Task: estimate the DFT-r2SCAN result for Ge at the Cu(111)/TaN(0001) coincidence interface with Ta-terminated WC-type TaN (solute replacing the most compressed Cu atom, one per 0.66 nm², 4:3 surface-cell coincidence, 30° rotation, strain on TaN -0.6% and -0.6%) (remark: not checked against measurements; an idealized interface, with no sites tried inside the TaN).
Answer: E_seg relative to a substitutional site in bulk Cu (negative if bound) -0.05 eV